When a Zn atom (bonded to 4 O at 1.92 to 2.09 Å) in a-InGaZnO₄ at a low density of 5.24 g/cm³ (defect-free, quenched sample 1) is calculated with HSE06 on r2SCAN geometries (remark: such values missed their lab check; a learned potential made the glass), the C_Q(⁶⁷Zn) is 31.1 MHz.